Crystal  System  Theory  Remark  Result
solid Fe(C11H16N)2 (C11H16N has SMILES c1cc[c-](CN2CCCCC2)c1)  molecular crystal in the P21/c structure, primitive cell of 2 formula units  r2SCAN+rVV10//rev-vdW-DF2  the same calculation in rev-vdW-DF2 missed its lab check on differences between like compounds  energy of sublimation in the static-lattice approximation 155.5 kJ mol⁻¹; heat of sublimation at 298 K 151.3 kJ mol⁻¹
the sublimation 1/2 In2(C5H9O2)2(C4H9)4(s) → InC13H27O2(g) (C5H9O2 has SMILES [O-]CC1CCCO1, C4H9 has SMILES [CH2-]C(C)C)  molecular crystal, space group P-1, 1 formula unit per primitive cell, hypothetical packing copied from the Al analogue  r2SCAN+rVV10//rev-vdW-DF2  the same calculation in rev-vdW-DF2 missed its lab check on differences between like compounds  energy of sublimation in the static-lattice approximation 174.6 kJ mol⁻¹; heat of sublimation at 298 K 169.9 kJ mol⁻¹
the sublimation 1/2 Er2(C2H12B2N)6(s) → ErB6C6H36N3(g) (C2H12B2N has SMILES [BH3-][N+]([BH3-])(C)C)  molecular crystal, space group Pna21, 4 formula units per primitive cell, an ordered model of a disordered crystal  r2SCAN-D4//rev-vdW-DF2  the same calculation in rev-vdW-DF2 missed its lab check on differences between like compounds  energy of sublimation in the static-lattice approximation 100.3 kJ mol⁻¹; sublimation enthalpy at 298 K from the static energy with a −2RT correction 95.3 kJ mol⁻¹